DFT results

crystal	symmetry	system	functional	remark	result
amorphous-phase MgSiO3	-	one Kr atom, at one cell's bottleneck, in a ring of 3 Mg, 3 Si and 6 O atoms, centred 1.19 Å from the nearest atom of the undisturbed glass, closest contact Kr to Mg 2.59 Å	r2SCAN+rVV10	not checked against measurements; a learned potential made the glass; bonds of the glass change; a lower path may be missing	Ea for permeation (highest transition state on the easiest route through the glass vs. the free gas) 4.19 eV; bottleneck energy of the easiest diffusion path through the glass, relative to the most stable site 3.85 eV; zero-point vibrational energy correction to the permeation barrier height 0.02 eV
dissociation of adsorbed Ni(CO)4 into adsorbed Ni(CO)3 and CO on mixed Ni/Si-terminated NiSi(111) precovered with 7.8 nickel atoms per nm²	-	surface cell area 1.16 nm²	optB88-vdW//rev-vdW-DF2	the same calculation in rev-vdW-DF2 missed its lab check on clean surfaces' barriers; the saddle is mainly another motion than the bond's breaking; the clean surface's value is doubtful	transition-state energy relative to that on the clean surface, both referenced to the gas phase -1.71 eV
bixbyite yttrium(III) oxide	-	vacancy–N defect pair (V_Y–N_O), charge -1, spin 1/2, on the Y site with 6 O at a mean 2.28 Å, about C1 symmetry, nucleus: O with 4 Y at 2.26 to 2.34 Å, 2.89 Å from the atom with the most spin	r2SCAN on HSE06 geometries	this charge is never the stable one; in a test radical the isotropic part was over 25% off the all-electron value	isotropic ¹⁷O hyperfine constant A_iso -8.23 MHz; anisotropic part b of the ¹⁷O hyperfine interaction (A∥ = a_iso + 2b) -4.11 MHz
Sn at the (20-21)[1-210] symmetric tilt grain boundary in hcp Ru	-	substituting for Ru, 1.39 solute atoms per nm²	r2SCAN	-	nearest-neighbor Sn-Ru distance (shortest) 2.74 Å; Bader charge of the Sn solute 0.59 e; normal expansion relative to the clean grain boundary 0.05 Å
hydrogen interstitial defect in a-In-Ga-O, In/Ga = 1/2	-	mean over samples, EF = E_CBM, vs. ½H2	HSE06	a learned potential made the glass; the activation energy is too high, to judge by measurements	E_f + Em (lowest formation energy, long-range migration barrier), q = +1 0.49 eV
amorphous In-Zn-O with In:Zn = 1:3	-	O atom (bonded to 4 Zn; 2.80 Å from the defect) at an O vacancy holding one H (charge +1; as H on metal; the missing O was bonded to 1 In and 3 Zn; nearest metals Zn at 1.7 Å, Zn at 2.2 Å, In at 2.2 Å, Zn at 2.5 Å and Zn at 3.2 Å)	r2SCAN	such values missed their lab check; a learned potential made the glass	NQCC C_Q for ¹⁷O -3.01 MHz; EFG tensor asymmetry 0.70
amorphous SiBCN (hydrogen content 8 at.%, cell composition Si28B24N54C8H10)	-	reaction B-N + CH3OH → B-OCH3 + H-N of one molecule with one B-N bond, at a 1.51 Å bond chosen as representative, where the B under attack is bound to 2 N and 1 C and the departing N to 1 B and 2 Si, that N having back bonds at 124° and 140° to the bond	PBE0-D3(BJ) on r2SCAN+rVV10 geometries	barely checked against measurements; the glass is a bond-switching model; this glass's gap and easiest reactions may be those of defects; probably about 0.2 eV too low, to judge by coupled cluster on molecules; the attacked bond doesn't fully break	TS energy (relative to the isolated molecule and bare glass) 2.01 eV; ΔE‡ relative to the molecule's lowest minimum beside the bond 2.65 eV
amorphous In-Ga-Zn-O (In:Ga:Zn = 3:1:1)	-	O atom (bonded to 3 In and 1 Ga; 2.87 Å from the defect) at an O vacancy (charge 0; the missing O was bonded to 4 In; nearest metals In at 1.8 Å, In at 2.1 Å, In at 2.4 Å, In at 2.6 Å and In at 3.8 Å)	r2SCAN	such values missed their lab check; a learned potential made the glass	NQCC C_Q for ¹⁷O -2.82 MHz; EFG tensor asymmetry 0.16
Cd-site-doped CdTe (F-43m) with 4.5×10²⁰ Al atoms per cm³ (3.12% of that sublattice)	-	neutral dopants in a periodic supercell, lattice constants fixed at the undoped r2SCAN+rVV10 values, without SOC	TASK on r2SCAN geometries	not checked against measurements; the sampled k-points may miss some valleys	penetration of the Fermi level into the conduction band 0.872 eV
single Mn adatom at a square-microfacet (A-type) step on the Rh(111) surface	-	-	RPBE	the same calculation in r2SCAN+rVV10 missed its lab check on metal adatoms	energy change on adsorbing a free atom at the step's foot (negative if bound) -3.879 eV
InGaZnO4 (R3m) with Tl on 6.25% of the Zn sites (7.7×10²⁰ cm⁻³)	-	crystal with Ga and Zn in separate layers, periodic array of neutral dopants, at the undoped r2SCAN lattice, no spin-orbit coupling	LAK on r2SCAN geometries	not checked against measurements; the mass is rough, as the band is strongly mixed	band velocity at EF normalised to the undoped value after correction for band folding by the dopant array 0.88
amorphous SiO2 on amorphous InGaZnO4	-	Zn atom (bonded to 4 O at 1.92 to 2.08 Å; 4.5 Å from the defect's centre; 1.4 Å into the amorphous SiO2 from the interface) at an O vacancy with added N (charge +5; 2.1 Å into the amorphous InGaZnO4 from the interface) in a stack	PBEsol ΔSCF on HSE06 geometries	atoms' shifts narrowly missed their lab check; one small model of the interface; includes a wider rearrangement of the stack; an unsure alignment; atoms move off their sites; the passivant doesn't stay bonded at the defect	XPS binding-energy shift of Zn 2p from the same atom's defect-free value 1.71 eV; initial-state term of ΔEB(Zn 2p) relative to the same atom in the defect-free model 1.62 eV; core-hole screening contribution to the Zn 2p shift with respect to the same atom in the absence of the defect 0.09 eV
monoclinic zirconium oxide	#14	Hf–F defect pair (Hf_Zr–F_O), charge 0, spin 1/2, on the O site with 3 Zr at a mean 2.09 Å, about C1 symmetry, nucleus: Zr with 7 O at 2.07 to 2.26 Å, 3.39 Å from the atom with the most spin	HSE06	-	N↑ − N↓ in the atom's Voronoi cell 0.034 electrons; PAW-sphere s spin population of the atom 0.004 electrons; atomic d spin population ρd (PAW sphere) 0.026 electrons
gaseous Mo(PMe3)⁻	-	in loosely held pieces, anion of: (trimethylphosphine)molybdenum	ωB97M-V//ωB97X-D3(BJ)	-	ground-state spin multiplicity (2S + 1) 6
diffusion of the pair of substitutional B and a vacancy on Si sites along the (113) twin boundary in C54 TiSi2	-	lattice parameters labelled so that a < b < c	RPBE	not checked against measurements	migration activation energy Ea,m parallel to [1-10] 1.35 eV; in-plane migration barrier perpendicular to [1-10] 1.35 eV; migration barrier along the easiest direction, referenced to bulk 0.48 eV; migration barrier in the easiest direction minus the bulk's, plus the segregation energy -2.21 eV
amorphous-phase GeS2	-	reaction S-S + NH3 → S-NH2 + H-S of one molecule with one S-S bond, for the bond that gave the lowest TS in the search	rev-vdW-DF2 on r2SCAN+rVV10 geometries	barely checked against measurements; a learned potential made the glass; probably about 0.2 eV too low, to judge by coupled cluster on molecules; includes the molecule's move from another atom, where it may react more easily	ΔE‡ relative to the molecule's lowest minimum beside the bond 1.90 eV